{"compound": "rhombohedral Te2As2Se", "space_group": "R-3m", "method": "HSE06+D3", "lattice constant a [Å]": 3.923, "lattice constant c [Å]": 29.22, "density [g/cm³]": 6.191, "mean distance to the nearest neighbour [Å]": 2.781}
{"compound": "MgMo2Au3", "space_group": "P4/mmm", "method": "r2SCAN", "volume [Å³/atom]": 16}
{"compound": "tetragonal Ba3In2O6 (barium indium oxide)", "space_group": "I4/mmm", "system": "ε_[110] = +2%, uniaxial", "method": "r2SCAN", "lowest optical phonon at the zone centre (negative if imaginary) [cm⁻¹]": 54.54, "mean electronic relative permittivity": 4.288, "long-wavelength refractive index (mean over directions)": 2.071}
{"compound": "cubic intermetallic Co2FeAl", "space_group": "Fm-3m", "system": "ε_[111] = -0.75%, uniaxial", "method": "PBEsol", "volume [Å³/atom]": 11}
{"compound": "Pb2HfTiO6", "space_group": "Cm", "method": "SCAN+rVV10", "hole mass (harmonic mean over directions) [m_e]": 1.189, "energy of mixing from PbHfO3 and PbTiO3 in the Ima2 structure [meV/atom]": 2.245}
{"compound": "tetragonal CdSnSe2 (cadmium tin selenide)", "space_group": "P4/mmm", "system": "same cell size and shape as CdPbSe2", "method": "r2SCAN", "lowest optical phonon at the zone centre (negative if imaginary) [cm⁻¹]": -40.56}
{"compound": "Rb4AuBr2Cl", "space_group": "P2/m", "method": "optB88-vdW", "remark": "doubtful: it includes the strain energy of another functional's geometry", "energy of formation [eV/atom]": -1.7}
{"compound": "Ti3SSe3Te2", "space_group": "P3m1", "method": "LDA", "density of states within about 0.2 eV of the Fermi level [states/eV per atom]": 0.431}